First-principles data

Compound	Symmetry	Case	Functional	Result
tetragonal TiVGe	P4/nmm	-	PBEsol+DMFT	highest long-lived on-site d-electron moment in the paramagnetic (PM) phase 0.153 μB; largest instantaneous d-shell magnetic moment 1.848 μB; mass enhancement factor 1.236
monoclinic FeIr3	P2/m	-	PBEsol+DMFT	highest long-lived on-site d-electron moment in the paramagnetic (PM) phase 1.682 μB; largest instantaneous d-shell magnetic moment 2.381 μB; mass enhancement factor 2.170
tetragonal Hf3TiCN3	P4/mmm	-	PBEsol+DMFT	highest long-lived on-site d-electron moment in the paramagnetic (PM) phase 0.049 μB; largest instantaneous d-shell magnetic moment 1.463 μB; mass enhancement factor 1.048
orthorhombic Co9AlGa2	Immm	-	PBEsol+DMFT	highest long-lived on-site d-electron moment in the paramagnetic (PM) phase 1.594 μB; largest instantaneous d-shell magnetic moment 1.866 μB; mass enhancement factor 4.502
V2MoZn	Immm	-	PBEsol+DMFT	highest long-lived on-site d-electron moment in the paramagnetic (PM) phase 0.297 μB; largest instantaneous d-shell magnetic moment 1.946 μB; mass enhancement factor 1.342
orthorhombic WRuIrRh	Pmmm	-	PBEsol+DMFT	highest long-lived on-site d-electron moment in the paramagnetic (PM) phase 0.084 μB; largest instantaneous d-shell magnetic moment 1.533 μB; mass enhancement factor 1.085
Fe3CoNi2Ge2	Fmmm	-	PBEsol+DMFT	highest long-lived on-site d-electron moment in the paramagnetic (PM) phase 1.831 μB; largest instantaneous d-shell magnetic moment 2.314 μB
hexagonal NiSn	P63/mmc	on the lattice of AuSn	PBEsol+DMFT	highest long-lived on-site d-electron moment in the paramagnetic (PM) phase 0.144 μB; largest instantaneous d-shell magnetic moment 1.011 μB; mass enhancement factor 1.574
tetragonal FeCo2Sn4	I4/mmm	-	PBEsol+DMFT	highest long-lived on-site d-electron moment in the paramagnetic (PM) phase 1.005 μB; largest instantaneous d-shell magnetic moment 1.886 μB; mass enhancement factor 2.046
BaRhCl6	R-3m	-	PBEsol+DMFT	highest long-lived on-site d-electron moment in the paramagnetic (PM) phase 0.559 μB; largest instantaneous d-shell magnetic moment 1.371 μB; mass enhancement factor 1.657
tetragonal La2Co2PbSi	P4mm	-	PBEsol+DMFT	highest long-lived on-site d-electron moment in the paramagnetic (PM) phase 0.796 μB; largest instantaneous d-shell magnetic moment 1.567 μB; mass enhancement factor 2.542
monoclinic Hf2CrMn2Fe	C2/m	-	PBEsol+DMFT	highest long-lived on-site d-electron moment in the paramagnetic (PM) phase 1.277 μB; largest instantaneous d-shell magnetic moment 2.423 μB; mass enhancement factor 2.214